We ran HSEsol on GaInMgTe4 (I-4) and found that its computed min. direct gap is 2.25 eV, its calculated density is 5.10 g cm⁻³ and its decomposition energy ΔEd (compound minus competing phases) is 5 meV per atom.
When H6Mg2Mn (I4/mmm) is calculated with r2SCAN, the maximum local moment m_max is 0.78 Bohr magnetons, the saturation magnetization is 0.17 T, the absolute DOS spin polarization at EF is 100 % and the lowest energy among non-FM spin configurations, referenced to FM is 20 meV per magnetic atom.
We ran r2SCAN on AsBaBeH (P3m1) and found that its computed min. direct gap is 2.43 eV.
We ran r2SCAN on CsV2S2F (P4/mmm) and found that its magnetic moment is 0.00 Bohr magnetons per atom.
We ran r2SCAN+rVV10 on Pb3SI3Br (P21/m) and found that its magnetic moment is 0.00 Bohr magnetons per atom.
When B2BeCrV (P4_2/mnm) is calculated with r2SCAN, the bulk modulus K is 220 GPa.
When AlHfNi (P-62m) is calculated with PBE, the ΔHf is -0.64 eV per atom.
We ran r2SCAN+rVV10 on As2BaCu5Fe (P4/mmm) and found that its maximum local moment m_max is 2.90 Bohr magnetons, its saturation magnetization is 0.00 T, its absolute DOS spin polarization at EF is 0.0 % and its lowest energy among non-FM spin configurations, referenced to FM is -74 meV per magnetic atom.
We ran r2SCAN+U on AlLiMnO4 (Imma) and found that its mean atomic volume is 9.3 Å³ per atom.
When TlPaS3 (Pm-3m) (gap: HSE06, wavelength: 589, thickness: 500) is calculated with r2SCAN+rVV10 with independent particles and HSE06's gap, where absorption reaches 1 per μm, the threshold energy hν for an absorption coefficient of 1 per micron is 2.19 eV.
When F3Mn (P3_121) is calculated with r2SCAN+U, the magnetic moment is 1.00 Bohr magnetons per atom.
When NaTl2 (Fd-3m) is calculated with r2SCAN, the calculated density is 7.61 g cm⁻³, the decomposition energy ΔEd (compound minus competing phases) is 93 meV per atom, the cohesive energy per atom is 1.79 eV per atom and the density of states at the Fermi level is 0.38 per eV per atom.
When Bi2Ge4LiMn6 (Amm2) is calculated with r2SCAN, the maximum local moment m_max is 3.56 Bohr magnetons, the saturation magnetization is 0.00 T, the absolute DOS spin polarization at EF is 0.0 % and the lowest energy among non-FM spin configurations, referenced to FM is -14.1 meV per magnetic atom.
When C2MgO6Sr (R-3) is calculated with r2SCAN, the shear modulus μ is 38 GPa and the Young modulus is 100 GPa.
We ran r2SCAN+rVV10 on KAg2PS4 (I-42m) and found that its calculated density is 3.89 g cm⁻³, its decomposition energy ΔEd (compound minus competing phases) is -27 meV per atom and its cohesive energy per atom is 3.48 eV per atom.
When Er7Ni2Te2 (Imm2) is calculated with PBE (remark: 4f moments left out), the magnetic moment is 0.00 Bohr magnetons per atom.
We ran r2SCAN on GdHfH4 (P4/mmm) and found that its mean atomic volume is 10.2 Å³ per atom.
We ran r2SCAN on EuTiBO5 (C2/c) and found that its ΔHf is -3.05 eV per atom.
We ran r2SCAN on In8NiZr2 (P4/mmm) and found that its mean atomic volume is 21.5 Å³ per atom.
When Br6CsMnW (F-43m) is calculated with r2SCAN+rVV10, the magnetic moment is 0.00 Bohr magnetons per atom.
We ran r2SCAN+rVV10 on Cd3CsLiTe4 (C222) and found that its calculated density is 5.34 g cm⁻³ and its cohesive energy per atom is 2.60 eV per atom.
We ran HSE06 on KO3Os (Pm-3m) and found that its computed band gap is 1.73 eV.
When PbF4 (I4/mmm) is calculated with r2SCAN, the calculated density is 6.40 g cm⁻³, the decomposition energy ΔEd (compound minus competing phases) is -190 meV per atom and the cohesive energy per atom is 3.31 eV per atom. Experiment gives it a density of 6.7 g/cm³ (tetragonal, 298 K) and a cohesive energy of 3.02 eV per atom (heats of formation).
When ClF3Pd2 (Pmn2_1) is calculated with r2SCAN, the computed band gap is 0.98 eV.